Calculated properties

Within r2SCAN molecular dynamics, one impact of a neutral 25 eV Ar atom on α-cristobalite SiO2(101) at a coverage of 4.9 Cl/nm² (normal incidence at 0 K, aimed 0.1 Å off the highest Si, the path missing an Cl 1.9 Å above the top by 0.79 Å and a top-level Si by 0.10 Å) (remark: not checked against measurements; one trajectory, not a mean) is found to have a final kinetic energy of the scattered Ar atom of 0.60 eV, a reflected Ar energy as a percentage of its incident energy of 2.4 %, a final polar angle of the scattered Ar atom relative to the surface normal of 18 deg and a change in flight direction of the Ar projectile on reflection of 162 deg.